compound  system  functional  remark  BE(Zn 2p3/2) relative to E_vac of the surface prior to adsorption (single-line experimental calibration) [eV]
bare wurtzite ZnO(10-10) surface  surface Zn atom (bonded to 3 O, and to F of the adsorbate; level with the adsorbate-free surface's top heavy atom) beside the adsorbed product of the step WF6 → WF5* + F*, 0.75 nm⁻² coverage  r2SCAN ΔSCF on r2SCAN+rVV10 geometries  its lab check passed, but had no case like this; its calibration, in a metal, may not carry over; the product may have lower forms  1026.36